Computed values

tetragonal ordered Mg0.5Zn0.5Se (P-4m2), Ge_Zn, an ordered alloy
functional: r²SCAN+rVV10 with HSE06 band edges
remark: the host's gap may be too narrow
(+2/+1) defect level above the top of the valence band: 1.10 eV
(+2/+1) defect level below the bottom of the conduction band: 1.84 eV
(+1/0) defect level above the top of the valence band: 1.43 eV
donor ionization energy (+1/0): 1.52 eV

clean α-Al2O3(1-102) surface, ordered monolayer of the phosphonic acid C4H11O3P (R-PO(OH)2 → RPO3H* + H*, R = butyl, H* on a surface anion), 2.74 molecules per nm², 2 per cell
functional: BEEF-vdW on rev-vdW-DF2 geometries
remark: this kind of calculation missed its lab check; such changes were mostly too negative; protons moved, so the layer isn't quite the equation's product
ΔΦ (vacuum level shift, no band bending): -0.40 eV